Simulation summary

| crystal | symmetry | method | total magnetic moment per atom [μ_B/atom] |
|---|---|---|---|
| Pd6CoV | P4/mmm | r²SCAN | 0.0 |
| Ta2Ce2O7Cl2 | C2/m | r²SCAN+U | 0.0 |
| In4Co2Zr5 | Pbam | r²SCAN | 0.0 |
| Zr3Mn8In | P3m1 | r²SCAN | 0.0 |
| ZrTiFe4 | P-3m1 | r²SCAN | 1.2 |
| V4MnLi3O12 | P1 | r²SCAN+U | 0.3 |
| ZnMgBiO4 | Imma | r²SCAN | 0.0 |
| MgCuSi2O6 | C2/c | r²SCAN | 0.0 |
| VBi3Tl3S8 | R-3m | r²SCAN+rVV10 | 0.1 |
| C32H24Cl2Cu2N4O6 | P-1 | r²SCAN+rVV10 | 0.0 |
| NpP4S12 | I41/a | r²SCAN | 0.2 |
| CeSr2Cs3Se6 | C2/m | r²SCAN+rVV10 | 0.1 |
| CoSr3Sb2O9 | C2/m | r²SCAN+U | 0.0 |
| FeCu3Tl2Te4 | C222 | r²SCAN+rVV10 | 0.0 |
| U2LiK3Se6 | C2/m | r²SCAN+rVV10 | 0.3 |
| natrochalcite (Cu2NaH3S2O10) | - | r²SCAN+U | 0.0 |